Simulation summary

| crystal | symmetry | case | method | surface energy γ [J m⁻²] |
|---|---|---|---|---|
| calcium indium iridium germanide (CaIn₂Ir₄Ge₄) | I4̄2m | (001) face, 13.1 Å film | r2SCAN | 1.79 |
| Au₃Cu₃Ga intermetallic | P6₃/m | (101̄0) face, 12.5 Å film | PBEsol | 1.21 |
| RuRh4 | I4/m | (001) surface, 5.7 Å film | PBEsol | 2.96 |
| MnGaGe | I4/mmm | (100) surface, 7.8 Å film | r2SCAN | 1.03 |
| barium strontium sulfide (Ba₂SrS₃) | P3̄m1 | (101̄0) face, 11.4 Å film | r2SCAN | 1.00 |
| AcCuF6 | R-3m | (11-20) surface, 3.6 Å film | HSE06 | 0.38 |
| Co₂Pd₂Ni₅ intermetallic | C2/m | (100) face, 10.2 Å film | r2SCAN | 2.61 |
| CaAuIn2 | Cmcm | (010) surface, 10.8 Å film | MACE-MPA-0 (machine-learned potential) | 0.58 |